Within r2SCAN+SOC, p-type conduction in AgIn5Se4S4 (P-42m) (remark: The undoped crystal's own electrons and holes change the coefficient by 10 μV/K or more up to 10¹⁸ per cm³ at 600 K and up to 10¹⁹ at 900 K, and the second set's often at heavier doping and lower temperature too. Those values, of which some even have their sign reversed, hang on the gap, and on giving electrons and holes the same relaxation time. r2SCAN usually makes a gap too narrow. HSE06 gives these bands a gap of 1.21 eV) is found to have an absolute Seebeck coefficient S(T = 900 K) at doping level N = 1e+18 cm⁻³ of -129 μV K⁻¹, an absolute Seebeck coefficient S(T = 900 K) at doping level N = 1e+19 cm⁻³ of 458 μV K⁻¹, an absolute Seebeck coefficient S(T = 900 K) at doping level N = 1e+20 cm⁻³ of 354 μV K⁻¹ and an absolute Seebeck coefficient S(T = 900 K) at doping level N = 1e+21 cm⁻³ of 155 μV K⁻¹.

Within HSE06+SOC, p-type conduction in YRh3C (Pm-3m) is found to have an absolute Seebeck coefficient S(T = 900 K) at doping level N = 1e+18 cm⁻³ of -13 μV K⁻¹, an absolute Seebeck coefficient S(T = 900 K) at doping level N = 1e+19 cm⁻³ of -12 μV K⁻¹, an absolute Seebeck coefficient S(T = 900 K) at doping level N = 1e+20 cm⁻³ of -9 μV K⁻¹ and an absolute Seebeck coefficient S(T = 900 K) at doping level N = 1e+21 cm⁻³ of 48 μV K⁻¹.

P-type conduction in AgAsSe2 (R-3m) was studied in HSE06+SOC, where its absolute Seebeck coefficient S(T = 900 K) at doping level N = 1e+18 cm⁻³ equals -32 μV K⁻¹, its absolute Seebeck coefficient S(T = 900 K) at doping level N = 1e+19 cm⁻³ equals 73 μV K⁻¹, its absolute Seebeck coefficient S(T = 900 K) at doping level N = 1e+20 cm⁻³ equals 307 μV K⁻¹ and its absolute Seebeck coefficient S(T = 900 K) at doping level N = 1e+21 cm⁻³ equals 149 μV K⁻¹.

Electrons in Hf2O(PO4)2 (Cmce) was studied in r2SCAN+SOC, where its absolute Seebeck coefficient S(T = 900 K) at doping level N = 1e+18 cm⁻³ equals -766 μV K⁻¹, its absolute Seebeck coefficient S(T = 900 K) at doping level N = 1e+19 cm⁻³ equals -568 μV K⁻¹, its absolute Seebeck coefficient S(T = 900 K) at doping level N = 1e+20 cm⁻³ equals -369 μV K⁻¹ and its absolute Seebeck coefficient S(T = 900 K) at doping level N = 1e+21 cm⁻³ equals -167 μV K⁻¹.

Within r2SCAN+SOC, holes in LuVO4 (Cmcm) is found to have an absolute Seebeck coefficient S(T = 900 K) at doping level N = 1e+18 cm⁻³ of 835 μV K⁻¹, an absolute Seebeck coefficient S(T = 900 K) at doping level N = 1e+19 cm⁻³ of 637 μV K⁻¹, an absolute Seebeck coefficient S(T = 900 K) at doping level N = 1e+20 cm⁻³ of 438 μV K⁻¹ and an absolute Seebeck coefficient S(T = 900 K) at doping level N = 1e+21 cm⁻³ of 240 μV K⁻¹.

P-type conduction in Ba2CdUO6 (Fm-3m) was studied in r2SCAN+SOC, where its absolute Seebeck coefficient S(T = 900 K) at doping level N = 1e+18 cm⁻³ equals 783 μV K⁻¹, its absolute Seebeck coefficient S(T = 900 K) at doping level N = 1e+19 cm⁻³ equals 585 μV K⁻¹, its absolute Seebeck coefficient S(T = 900 K) at doping level N = 1e+20 cm⁻³ equals 387 μV K⁻¹ and its absolute Seebeck coefficient S(T = 900 K) at doping level N = 1e+21 cm⁻³ equals 193 μV K⁻¹.

Within r2SCAN+SOC, p-type conduction in Cu2CdO4 (I41/amd) (remark: The undoped crystal's own electrons and holes change the coefficient by 10 μV/K or more up to 10¹⁹ per cm³ at 600 K and up to 10²⁰ at 900 K, and the second set's often at heavier doping and lower temperature too. Those values, of which some even have their sign reversed, hang on the gap, and on giving electrons and holes the same relaxation time. r2SCAN usually makes a gap too narrow. HSE06 gives these bands a gap of 2.40 eV) is found to have an absolute Seebeck coefficient S(T = 900 K) at doping level N = 1e+18 cm⁻³ of -262 μV K⁻¹, an absolute Seebeck coefficient S(T = 900 K) at doping level N = 1e+19 cm⁻³ of -74 μV K⁻¹, an absolute Seebeck coefficient S(T = 900 K) at doping level N = 1e+20 cm⁻³ of 450 μV K⁻¹ and an absolute Seebeck coefficient S(T = 900 K) at doping level N = 1e+21 cm⁻³ of 299 μV K⁻¹.

Holes in LuOBr (P4/nmm) was studied in HSE06+SOC, where its absolute Seebeck coefficient S(T = 900 K) at doping level N = 1e+18 cm⁻³ equals 742 μV K⁻¹, its absolute Seebeck coefficient S(T = 900 K) at doping level N = 1e+19 cm⁻³ equals 544 μV K⁻¹, its absolute Seebeck coefficient S(T = 900 K) at doping level N = 1e+20 cm⁻³ equals 349 μV K⁻¹ and its absolute Seebeck coefficient S(T = 900 K) at doping level N = 1e+21 cm⁻³ equals 168 μV K⁻¹.

Electron carriers in YMgIn (P-62m) was studied in HSE06+SOC, where its absolute Seebeck coefficient S(T = 900 K) at doping level N = 1e+18 cm⁻³ equals -23 μV K⁻¹, its absolute Seebeck coefficient S(T = 900 K) at doping level N = 1e+19 cm⁻³ equals -24 μV K⁻¹, its absolute Seebeck coefficient S(T = 900 K) at doping level N = 1e+20 cm⁻³ equals -26 μV K⁻¹ and its absolute Seebeck coefficient S(T = 900 K) at doping level N = 1e+21 cm⁻³ equals -41 μV K⁻¹.

Within HSE06+SOC, p-type conduction in TiSiO4 (F-43m) is found to have an absolute Seebeck coefficient S(T = 900 K) at doping level N = 1e+18 cm⁻³ of 844 μV K⁻¹, an absolute Seebeck coefficient S(T = 900 K) at doping level N = 1e+19 cm⁻³ of 646 μV K⁻¹, an absolute Seebeck coefficient S(T = 900 K) at doping level N = 1e+20 cm⁻³ of 447 μV K⁻¹ and an absolute Seebeck coefficient S(T = 900 K) at doping level N = 1e+21 cm⁻³ of 249 μV K⁻¹.

Within HSE06+SOC, electron carriers in Zn4Se3S (R3m) is found to have an absolute Seebeck coefficient S(T = 900 K) at doping level N = 1e+18 cm⁻³ of -401 μV K⁻¹, an absolute Seebeck coefficient S(T = 900 K) at doping level N = 1e+19 cm⁻³ of -212 μV K⁻¹ and an absolute Seebeck coefficient S(T = 900 K) at doping level N = 1e+20 cm⁻³ of -73 μV K⁻¹.

Within r2SCAN+SOC, electron carriers in Ge2SeS (Pmc21) is found to have an absolute Seebeck coefficient S(T = 900 K) at doping level N = 1e+18 cm⁻³ of -695 μV K⁻¹, an absolute Seebeck coefficient S(T = 900 K) at doping level N = 1e+19 cm⁻³ of -504 μV K⁻¹, an absolute Seebeck coefficient S(T = 900 K) at doping level N = 1e+20 cm⁻³ of -309 μV K⁻¹ and an absolute Seebeck coefficient S(T = 900 K) at doping level N = 1e+21 cm⁻³ of -132 μV K⁻¹.

Electron carriers in SrBi2ZrO6 (R3) was studied in HSE06+SOC, where its absolute Seebeck coefficient S(T = 900 K) at doping level N = 1e+18 cm⁻³ equals -719 μV K⁻¹, its absolute Seebeck coefficient S(T = 900 K) at doping level N = 1e+19 cm⁻³ equals -521 μV K⁻¹, its absolute Seebeck coefficient S(T = 900 K) at doping level N = 1e+20 cm⁻³ equals -324 μV K⁻¹ and its absolute Seebeck coefficient S(T = 900 K) at doping level N = 1e+21 cm⁻³ equals -134 μV K⁻¹.

Electron carriers in half-Heusler TiRhSb (F-43m) was studied in r2SCAN+SOC (remark: The undoped crystal's own electrons and holes change the coefficient by 10 μV/K or more up to 10¹⁹ per cm³ at 900 K, and the second set's often at heavier doping and lower temperature too. Those values hang on the gap, and on giving electrons and holes the same relaxation time), where its absolute Seebeck coefficient S(T = 900 K) at doping level N = 1e+18 cm⁻³ equals -146 μV K⁻¹, its absolute Seebeck coefficient S(T = 900 K) at doping level N = 1e+19 cm⁻³ equals -530 μV K⁻¹, its absolute Seebeck coefficient S(T = 900 K) at doping level N = 1e+20 cm⁻³ equals -375 μV K⁻¹ and its absolute Seebeck coefficient S(T = 900 K) at doping level N = 1e+21 cm⁻³ equals -211 μV K⁻¹.

Within HSE06+SOC, holes in SrTeS2 (C2/c) is found to have an absolute Seebeck coefficient S(T = 900 K) at doping level N = 1e+18 cm⁻³ of 778 μV K⁻¹, an absolute Seebeck coefficient S(T = 900 K) at doping level N = 1e+19 cm⁻³ of 593 μV K⁻¹, an absolute Seebeck coefficient S(T = 900 K) at doping level N = 1e+20 cm⁻³ of 394 μV K⁻¹ and an absolute Seebeck coefficient S(T = 900 K) at doping level N = 1e+21 cm⁻³ of 194 μV K⁻¹.

Within r2SCAN+SOC, p-type conduction in Na2SnO3 (C2/c) (remark: The holes are so heavy that they may hop rather than move in bands, which the calculation assumes) is found to have an absolute Seebeck coefficient S(T = 900 K) at doping level N = 1e+18 cm⁻³ of 973 μV K⁻¹, an absolute Seebeck coefficient S(T = 900 K) at doping level N = 1e+19 cm⁻³ of 775 μV K⁻¹, an absolute Seebeck coefficient S(T = 900 K) at doping level N = 1e+20 cm⁻³ of 576 μV K⁻¹ and an absolute Seebeck coefficient S(T = 900 K) at doping level N = 1e+21 cm⁻³ of 378 μV K⁻¹.

Within HSE06+SOC, electron carriers in tetragonal perovskite SrZrO3 is found to have an absolute Seebeck coefficient S(T = 900 K) at doping level N = 1e+18 cm⁻³ of -700 μV K⁻¹, an absolute Seebeck coefficient S(T = 900 K) at doping level N = 1e+19 cm⁻³ of -502 μV K⁻¹, an absolute Seebeck coefficient S(T = 900 K) at doping level N = 1e+20 cm⁻³ of -307 μV K⁻¹ and an absolute Seebeck coefficient S(T = 900 K) at doping level N = 1e+21 cm⁻³ of -134 μV K⁻¹.

Within r2SCAN+SOC, p-type conduction in La3WN5 (I4/mcm) (remark: The undoped crystal's own electrons and holes change the coefficient by 10 μV/K or more up to 10¹⁸ per cm³ at 900 K, and the second set's often at heavier doping and lower temperature too. Those values hang on the gap, and on giving electrons and holes the same relaxation time. r2SCAN usually makes a gap too narrow. HSE06 gives these bands a gap of 1.57 eV) is found to have an absolute Seebeck coefficient S(T = 900 K) at doping level N = 1e+18 cm⁻³ of 474 μV K⁻¹, an absolute Seebeck coefficient S(T = 900 K) at doping level N = 1e+19 cm⁻³ of 577 μV K⁻¹, an absolute Seebeck coefficient S(T = 900 K) at doping level N = 1e+20 cm⁻³ of 386 μV K⁻¹ and an absolute Seebeck coefficient S(T = 900 K) at doping level N = 1e+21 cm⁻³ of 190 μV K⁻¹.

Electrons in BaGe7P12 (R-3) was studied in r2SCAN+SOC (remark: The undoped crystal's own electrons and holes change the coefficient by 10 μV/K or more up to 10¹⁸ per cm³ at 900 K, and the second set's often at heavier doping and lower temperature too. Those values hang on the gap, and on giving electrons and holes the same relaxation time. r2SCAN usually makes a gap too narrow. HSE06 gives these bands a gap of 1.62 eV), where its absolute Seebeck coefficient S(T = 900 K) at doping level N = 1e+18 cm⁻³ equals -698 μV K⁻¹, its absolute Seebeck coefficient S(T = 900 K) at doping level N = 1e+19 cm⁻³ equals -543 μV K⁻¹, its absolute Seebeck coefficient S(T = 900 K) at doping level N = 1e+20 cm⁻³ equals -345 μV K⁻¹ and its absolute Seebeck coefficient S(T = 900 K) at doping level N = 1e+21 cm⁻³ equals -147 μV K⁻¹.

Electron carriers in Ca6Ge2NF (Fm-3m) was studied in HSE06+SOC, where its absolute Seebeck coefficient S(T = 900 K) at doping level N = 1e+18 cm⁻³ equals -293 μV K⁻¹, its absolute Seebeck coefficient S(T = 900 K) at doping level N = 1e+19 cm⁻³ equals -329 μV K⁻¹ and its absolute Seebeck coefficient S(T = 900 K) at doping level N = 1e+20 cm⁻³ equals -161 μV K⁻¹.

Within r2SCAN+SOC, electron carriers in Cu4TiTe4 (I-42m) (remark: The undoped crystal's own electrons and holes change the coefficient by 10 μV/K or more up to 10¹⁹ per cm³ at 900 K, and the second set's often at heavier doping and lower temperature too. Those values hang on the gap, and on giving electrons and holes the same relaxation time. r2SCAN usually makes a gap too narrow. HSE06 gives these bands a gap of 1.47 eV) is found to have an absolute Seebeck coefficient S(T = 900 K) at doping level N = 1e+18 cm⁻³ of -183 μV K⁻¹, an absolute Seebeck coefficient S(T = 900 K) at doping level N = 1e+19 cm⁻³ of -542 μV K⁻¹, an absolute Seebeck coefficient S(T = 900 K) at doping level N = 1e+20 cm⁻³ of -370 μV K⁻¹ and an absolute Seebeck coefficient S(T = 900 K) at doping level N = 1e+21 cm⁻³ of -190 μV K⁻¹.

Within HSE06+SOC, electrons in ThB2O5 (C2/c) is found to have an absolute Seebeck coefficient S(T = 900 K) at doping level N = 1e+18 cm⁻³ of -685 μV K⁻¹, an absolute Seebeck coefficient S(T = 900 K) at doping level N = 1e+19 cm⁻³ of -488 μV K⁻¹, an absolute Seebeck coefficient S(T = 900 K) at doping level N = 1e+20 cm⁻³ of -295 μV K⁻¹ and an absolute Seebeck coefficient S(T = 900 K) at doping level N = 1e+21 cm⁻³ of -130 μV K⁻¹.

Within HSE06+SOC, electron carriers in CuCd2GaTe4 (I-42m) is found to have an absolute Seebeck coefficient S(T = 900 K) at doping level N = 1e+18 cm⁻³ of -419 μV K⁻¹, an absolute Seebeck coefficient S(T = 900 K) at doping level N = 1e+19 cm⁻³ of -246 μV K⁻¹ and an absolute Seebeck coefficient S(T = 900 K) at doping level N = 1e+20 cm⁻³ of -145 μV K⁻¹.

Electron carriers in BaErCuS3 (Cmcm) was studied in r2SCAN+SOC, where its absolute Seebeck coefficient S(T = 900 K) at doping level N = 1e+18 cm⁻³ equals -579 μV K⁻¹, its absolute Seebeck coefficient S(T = 900 K) at doping level N = 1e+19 cm⁻³ equals -382 μV K⁻¹ and its absolute Seebeck coefficient S(T = 900 K) at doping level N = 1e+20 cm⁻³ equals -193 μV K⁻¹.

Electron carriers in GaNbO4 (C2/m) was studied in HSE06+SOC, where its absolute Seebeck coefficient S(T = 900 K) at doping level N = 1e+18 cm⁻³ equals -775 μV K⁻¹, its absolute Seebeck coefficient S(T = 900 K) at doping level N = 1e+19 cm⁻³ equals -576 μV K⁻¹, its absolute Seebeck coefficient S(T = 900 K) at doping level N = 1e+20 cm⁻³ equals -379 μV K⁻¹ and its absolute Seebeck coefficient S(T = 900 K) at doping level N = 1e+21 cm⁻³ equals -187 μV K⁻¹.

Within HSE06+SOC, p-type conduction in GaAl2(PO4)3 (C2) (remark: The holes are so heavy that they may hop rather than move in bands, which the calculation assumes) is found to have an absolute Seebeck coefficient S(T = 900 K) at doping level N = 1e+18 cm⁻³ of 874 μV K⁻¹, an absolute Seebeck coefficient S(T = 900 K) at doping level N = 1e+19 cm⁻³ of 675 μV K⁻¹, an absolute Seebeck coefficient S(T = 900 K) at doping level N = 1e+20 cm⁻³ of 477 μV K⁻¹ and an absolute Seebeck coefficient S(T = 900 K) at doping level N = 1e+21 cm⁻³ of 279 μV K⁻¹.

Electron carriers in Ba2GaGeN (P21/m) was studied in r2SCAN+SOC (remark: The undoped crystal's own electrons and holes change the coefficient by 10 μV/K or more up to 10¹⁹ per cm³ at 300 K, up to 10²⁰ at 600 K and up to 10²⁰ at 900 K, and the second set's often at heavier doping and lower temperature too. Those values, of which some even have their sign reversed, hang on the gap, and on giving electrons and holes the same relaxation time. r2SCAN usually makes a gap too narrow. HSE06 gives these bands a gap of 0.37 eV), where its absolute Seebeck coefficient S(T = 900 K) at doping level N = 1e+18 cm⁻³ equals 54 μV K⁻¹, its absolute Seebeck coefficient S(T = 900 K) at doping level N = 1e+19 cm⁻³ equals 40 μV K⁻¹, its absolute Seebeck coefficient S(T = 900 K) at doping level N = 1e+20 cm⁻³ equals -87 μV K⁻¹ and its absolute Seebeck coefficient S(T = 900 K) at doping level N = 1e+21 cm⁻³ equals -85 μV K⁻¹.

Within r2SCAN+SOC, p-type conduction in Sr6Se5S (C2/m) is found to have an absolute Seebeck coefficient S(T = 900 K) at doping level N = 1e+18 cm⁻³ of 669 μV K⁻¹, an absolute Seebeck coefficient S(T = 900 K) at doping level N = 1e+19 cm⁻³ of 472 μV K⁻¹, an absolute Seebeck coefficient S(T = 900 K) at doping level N = 1e+20 cm⁻³ of 278 μV K⁻¹ and an absolute Seebeck coefficient S(T = 900 K) at doping level N = 1e+21 cm⁻³ of 119 μV K⁻¹.

Electron carriers in Cs3TiF7 (P4/mbm) was studied in r2SCAN+SOC (remark: The electrons are so heavy that they may hop rather than move in bands, which the calculation assumes), where its absolute Seebeck coefficient S(T = 900 K) at doping level N = 1e+18 cm⁻³ equals -868 μV K⁻¹, its absolute Seebeck coefficient S(T = 900 K) at doping level N = 1e+19 cm⁻³ equals -669 μV K⁻¹, its absolute Seebeck coefficient S(T = 900 K) at doping level N = 1e+20 cm⁻³ equals -471 μV K⁻¹ and its absolute Seebeck coefficient S(T = 900 K) at doping level N = 1e+21 cm⁻³ equals -270 μV K⁻¹.

Within r2SCAN+SOC, electron carriers in AgBSe2 (C2/c) is found to have an absolute Seebeck coefficient S(T = 900 K) at doping level N = 1e+18 cm⁻³ of -713 μV K⁻¹, an absolute Seebeck coefficient S(T = 900 K) at doping level N = 1e+19 cm⁻³ of -518 μV K⁻¹, an absolute Seebeck coefficient S(T = 900 K) at doping level N = 1e+20 cm⁻³ of -322 μV K⁻¹ and an absolute Seebeck coefficient S(T = 900 K) at doping level N = 1e+21 cm⁻³ of -145 μV K⁻¹.

Within HSE06+SOC, holes in β-PtO2 (Pnnm) is found to have an absolute Seebeck coefficient S(T = 900 K) at doping level N = 1e+18 cm⁻³ of 861 μV K⁻¹, an absolute Seebeck coefficient S(T = 900 K) at doping level N = 1e+19 cm⁻³ of 663 μV K⁻¹, an absolute Seebeck coefficient S(T = 900 K) at doping level N = 1e+20 cm⁻³ of 465 μV K⁻¹ and an absolute Seebeck coefficient S(T = 900 K) at doping level N = 1e+21 cm⁻³ of 268 μV K⁻¹.

Holes in CaZr(BO3)2 (R-3) was studied in r2SCAN+SOC, where its absolute Seebeck coefficient S(T = 900 K) at doping level N = 1e+18 cm⁻³ equals 832 μV K⁻¹, its absolute Seebeck coefficient S(T = 900 K) at doping level N = 1e+19 cm⁻³ equals 634 μV K⁻¹, its absolute Seebeck coefficient S(T = 900 K) at doping level N = 1e+20 cm⁻³ equals 435 μV K⁻¹ and its absolute Seebeck coefficient S(T = 900 K) at doping level N = 1e+21 cm⁻³ equals 238 μV K⁻¹.